Computed values

formula; symmetry; case; method; ΔE_sub [eV]
Y6ScInN8; P2/m, no. 10; O dopant on a N site (site 3 of 4), 1 in 16; r2SCAN+D3(BJ); -2.96